Computed values

crystal	space group	theory	cell volume per atom [Å³ per atom]
TiHfSbSe6	P2/m	r2SCAN+rVV10	25.0
Mo4C	P21/c	DFT (r2SCAN)	13.8
MgZr2SnO6	R3	r2SCAN+rVV10	12.7
VAlO4	P3_121	r2SCAN+rVV10	14.6
BeSrRb2H6	Cmc2_1	DFT (r2SCAN)	19.2
AsTeF	P2_1	r2SCAN+rVV10	23.0
PtZrIrS5	C2/m	r2SCAN+rVV10	19.1
CoBi2Te5	P-3m1	r2SCAN+rVV10	29.7